Calculated properties

[r2SCAN meta-GGA] Ta2ZrWC3 (space group R3m, No. 160): formation energy = -0.59 eV/atom
[r2SCAN meta-GGA] Ga2NAs (space group P3m1, No. 156), +0.5% biaxial strain in the (11-20) plane: minimum optical phonon frequency ω_min at the Γ point (imaginary modes negative) = 53.07 1/cm